Simulation summary

Q: What does r2SCAN ΔSCF on r2SCAN+rVV10 geometries give for a surface F atom (bonded to 2 Al; 1.3 Å below the surface's top heavy atom; one of 2 alike) of non-crystalline Al2O3 carrying 7.2 fluorine atoms per nm² of surface (remark: its lab check passed, but had no case like this; one small patch, and a learned potential made the glass; the surface is metastable, as it has a lower form)?
A: The F 1s binding energy (referenced to the vacuum level, calibrated to one measured line) is 693.33 eV.